We ran RS-DDH on Li$_8$SnSiO$_8$ (space group Amm2) and found that its calculated smallest direct gap is 6.742 eV.
We ran DFT (LDA) on SnY$_4$S$_7$ (space group P$\bar{3}$m1) (on the lattice of SnBi4S7) and found that its calculated smallest direct gap is 1.449 eV.
We ran DFT-HSE06 on Si$_3$GeC$_4$ (space group Amm2) (at 3 GPa) and found that its calculated smallest direct gap is 3.566 eV.
When Cu2ZnSnS4 (space group Pmn21) is calculated with DFT-HSE06, the calculated smallest direct gap is 1.407 eV and the median energy of the optical transitions is 6.608 eV.
When BaCaSnO4 (space group Cmc21) (on the lattice of BaSrSnO4) is calculated with r2SCAN0, the calculated smallest direct gap is 5.380 eV.
When Bi$_3$SbSeTe$_5$ (space group Pm) is calculated with HSE06+D3, the calculated smallest direct gap is 0.584 eV.
We ran DFT-HSE06 on Cd3MgS2Te2 (space group Pmm2) (-1.6% biaxial strain in the (100) plane) and found that its calculated smallest direct gap is 1.632 eV.
We ran DFT (LDA) on K$_2$LiAgPbO$_4$ (space group Cm) (remark: doubtful: the gap is so narrow that the bands may be crossed or inverted) and found that its calculated smallest direct gap is 0.158 eV.
When pentafluorophenylsilver (AgC$_6$F$_5$) (space group Cmcm) (+2.25% shear strain between [001] and [100]) is calculated with evGW@r2SCAN, the calculated smallest direct gap is 6.143 eV.
We ran DFT-HSE06 on Zn3Mg3Se2Te4 (space group Cm) and found that its calculated smallest direct gap is 2.349 eV.
When Rb3Na6SbAs2O12 (space group I222) is calculated with DFT-HSE06, the calculated smallest direct gap is 4.851 eV.
We ran r2SCAN+D3(BJ) on TiW2S8 (space group P-3m1) and found that its calculated smallest direct gap is 0.461 eV.
We ran DD-RSH-CAM+SOC on ThZrTiO$_6$ (space group Cm) and found that its calculated smallest direct gap is 6.493 eV.
When an atomically thin sheet of GeBiSbS$_4$ is calculated with DFT-HSE06, the calculated smallest direct gap is 0.870 eV.
We ran r2SCAN+D3(BJ) on Ga$_2$Al$_4$Sb$_3$As$_3$ (space group P3m1) and found that its calculated smallest direct gap is 0.710 eV.
When C6H6ClNO (space group P21) is calculated with HISS+SOC, the calculated smallest direct gap is 5.220 eV.
When BiSbO2Se (space group Cmmm) is calculated with DFT-HSE06, the calculated smallest direct gap is 1.701 eV.
When Al$_6$GaP$_4$As$_3$ (space group R3m) (+0.8% biaxial strain in the (0001) plane) is calculated with DFT-r2SCAN, the calculated smallest direct gap is 2.069 eV.
We ran DFT (LDA) on aluminum nitride (AlN) and found that its calculated smallest direct gap is 4.273 eV. Measurements on it find a band gap of 6.2 eV (2H, direct).
When K$_3$NaNb$_4$O$_{12}$ (space group Im$\bar{3}$m) is calculated with DFT (LDA), the calculated smallest direct gap is 1.458 eV.
We ran TASK on In$_2$Al$_3$AsSb$_4$ (space group Cm) (on the lattice of Ga2Al3AsSb4) and found that its calculated smallest direct gap is 1.795 eV.
We ran DFT-HSE06 on H$_2$Ca$_2$O$_3$ (space group P$\bar{3}$m1) (-0.8% uniaxial strain along [11-20]) and found that its calculated smallest direct gap is 5.684 eV and its median energy of the optical transitions is 11.75 eV.
When Si$_7$C (space group Pmm2) (on the lattice of Ge7C) is calculated with DFT-HSE06, the calculated smallest direct gap is 0.520 eV.
When RbZnAuTe2 (space group Cmme) (+2.4% biaxial strain in the (010) plane) is calculated with vdW-DF, the calculated smallest direct gap is 1.855 eV.